Computed values

When N2H4 adsorbed on amorphous SiO2 with 4.1 Si-CH3 per nm² (coverage 0.69 per nm², intact) is calculated with r2SCAN+rVV10 (remark: not checked against measurements; one small patch, and a learned potential made the glass), the energy of adsorption, negative when adsorption is favorable is -0.53 eV.
We ran r2SCAN+rVV10 on NiCp2 adsorbed on Si(100)-(2×1), with one Cl on each dimer atom (molecular adsorption, coverage 0.85 nm⁻²) (remark: not checked against measurements; the gap nearly closes, so it's sensitive to the cell and method) and found that its energy of adsorption, negative when adsorption is favorable is -0.56 eV.